Simulation summary

1. Sn₄Pt₄S₈Te₇Se in P3m1: PET-MAD-S 1.6 (machine-learned potential) (remark: doubtful: it includes the strain energy of another functional's geometry) formation enthalpy -0.29 eV per atom
2. (100) R-niobium pentoxide surface, 19.4 Å slab: PBE γ_surf 0.63 J m⁻²